Simulation summary

compound; symmetry; method; remark; result; experiment
rhombohedral MnLiCl3; R-3; HSE06 hybrid DFT; -; computed direct band gap 5.24 eV; -
cubic Ru6Ca4O19; I23; r2SCAN meta-GGA; -; computed direct band gap 0.39 eV; -
trigonal Pb2TeBr2; P-3m1; HSEsol; -; "computed direct band gap 2.18 eV; computed E_gap with SO coupling 1.37 eV; ρ_calc 6.62 g/cm^3; decomposition energy (negative if stable) 29 meV/atom"; -
orthorhombic Ta2AsO6F; Imma; HSE06 hybrid DFT; -; computed direct band gap 3.03 eV; -
SrNi2F6; P-31m; HSE06 hybrid DFT; -; computed direct band gap 6.34 eV; -
monoclinic In2ScCl5; C2/c; HSE06 hybrid DFT; -; computed direct band gap 3.09 eV; -
corundum-type diindium trisulfide; -; HSEsol; -; "computed direct band gap 1.81 eV; computed E_gap with SO coupling 1.55 eV; ρ_calc 5.02 g/cm^3; decomposition energy (negative if stable) 19 meV/atom"; In2S3 (β, I41/amd): smallest direct gap 2.03 eV (300 K, optical), band gap 2.0 eV (direct), density 4.613 g/cm³ (single crystal)
Li2SnS3; C2/c; HSE06 hybrid DFT; -; computed direct band gap 2.35 eV; band gap 2.38 eV (monoclinic)
tetragonal S12A7; I-4; HSE06 hybrid DFT; -; "computed direct band gap 2.84 eV; computed E_gap with SO coupling 2.83 eV"; -
ScNbN2; P63/mmc; r2SCAN meta-GGA; -; computed direct band gap 0.06 eV; -
Ca2ZrO4; P4122; r²SCANh; -; "computed direct band gap 5.60 eV; computed E_gap with SO coupling 5.60 eV; ρ_calc 3.78 g/cm^3; decomposition energy (negative if stable) 36 meV/atom"; -
monoclinic dysprosium trichloride; C2/m; r2SCAN meta-GGA; 4f levels left out; computed direct band gap 5.48 eV; -
rhombohedral BeK4As2; R-3m; HSE06+D3; -; "computed direct band gap 1.81 eV; ρ_calc 2.34 g/cm^3; decomposition energy (negative if stable) -17 meV/atom"; -
orthorhombic Ga2Sr2S5; Pbca; HSE06 hybrid DFT; -; computed direct band gap 3.77 eV; -
rhombohedral ScHo3O6; R-3; HSE06 hybrid DFT; 4f levels left out; computed direct band gap 6.14 eV; -
tetragonal silver indium disulfide; -; HSE06 hybrid DFT; -; "computed direct band gap 1.52 eV; ρ_calc 4.80 g/cm^3; decomposition energy (negative if stable) -63 meV/atom"; band gap 1.9 eV (chalcopyrite, 298 K, low-temperature form), density 4.97 g/cm³ (chalcopyrite)
Ga4GeS4; Pa-3; HSE06 hybrid DFT; -; computed direct band gap 2.97 eV; -
monoclinic Ga5CuS8; C2; HSE06 hybrid DFT; -; computed direct band gap 2.09 eV; -
hexagonal SrNaAs; P-62m; HSE06 hybrid DFT; -; "computed direct band gap 1.54 eV; ρ_calc 3.79 g/cm^3; decomposition energy (negative if stable) -71 meV/atom"; -
orthorhombic Al2InN3; Cmc21; HSE06 hybrid DFT; -; computed direct band gap 3.54 eV; -
triclinic SnHgAg2TeSe3; P1; HSE06 hybrid DFT; -; "computed direct band gap 0.57 eV; ρ_calc 6.27 g/cm^3; decomposition energy (negative if stable) 2 meV/atom"; -
LiAlGeTe4; I-4; HSE06 hybrid DFT; -; "computed direct band gap 2.08 eV; computed E_gap with SO coupling 1.08 eV"; -
orthorhombic SnLa2O5; Pnma; HSE06 hybrid DFT; -; "computed direct band gap 4.51 eV; computed E_gap with SO coupling 4.50 eV; ρ_calc 6.44 g/cm^3; decomposition energy (negative if stable) 52 meV/atom"; -
orthorhombic Ti2PbCaO6; Amm2; HSE06 hybrid DFT; -; "computed direct band gap 3.71 eV; computed E_gap with SO coupling 3.69 eV"; -